Calculated properties

1. Mg<sub>5</sub>O<sub>6</sub>Zn [P4/mmm], at 4.5 GPa: HSE computed energy gap 4.9 eV
2. Mg2Ru2P [P4/mbm]: PBEsol+DMFT maximum PM-phase persistent d-shell moment 0.064 μ_B, max. instantaneous d moment 1.374 μ_B, quasiparticle mass enhancement 1.142
3. SnSi3S8 [P-4]: GGA-PBEsol birefringence Δn (n<sub>e</sub> − n<sub>o</sub>) 0.070
4. Cd<sub>2</sub>MgS<sub>2</sub>Te [P3m1], at 3 GPa: HISS computed energy gap 1.4 eV
5. AgSn3 [P4/mmm]: GGA-PBEsol (remark: without LO-TO splitting) highest-frequency Γ mode without LO–TO splitting 107 cm^-1
6. FeLiO<sub>6</sub>Zr<sub>2</sub> [R3]: G0W0+BSE binding energy of the lowest Q = 0 exciton 1.006 eV, E<sub>opt</sub> (first bright exciton) 3.623 eV, n<sub>BSE</sub>(589 nm) 2.168
7. Nb<sub>2</sub>O<sub>6</sub>TaW [R3]: r²SCAN heat of formation -2.1 eV/atom
8. B1 scandium monoselenide, -2% biaxial strain in the (001) plane: GGA-PBEsol lowest zone-center optical phonon frequency (negative if imaginary) 235.4 cm^-1
9. AlCuMoNi [F-43m], on the lattice of TiNiCuAl: r²SCAN mean NN distance 2.560 angstrom, average nearest-neighbor distance at the 8-coordinate Mo site 2.560 angstrom
10. Ca<sub>2</sub>MoO<sub>5</sub> [C2], at 3 GPa: HSEsol computed direct band gap 4.693 eV
11. FrCu3S2 [P-3m1]: r²SCAN (remark: without LO-TO splitting) highest-frequency Γ mode without LO–TO splitting 428 cm^-1
12. Se<sub>7</sub>TeVW<sub>3</sub> [P3m1]: PBEsol+DMFT computed energy gap 0.0 eV
13. CoMoRu<sub>2</sub> [P4/mmm]: r²SCAN computed energy gap 0.0 eV
14. Cd<sub>6</sub>S<sub>3</sub>SeTe<sub>2</sub> [C2]: r²SCAN volume per atom 29 A^3/atom
15. O<sub>8</sub>Pb<sub>6</sub>Si [F-43m]: MACE-MPA-0 (machine-learned potential) longitudinal sound velocity v<sub>l</sub> (polycrystalline) 2.737 km/s, aggregate shear-wave velocity V<sub>S</sub> 1.519 km/s, Debye temperature Θ<sub>D</sub> from the average sound velocity 182.5 K
16. AlHfPt<sub>5</sub> [P4/mmm]: r²SCAN volume per atom 16 A^3/atom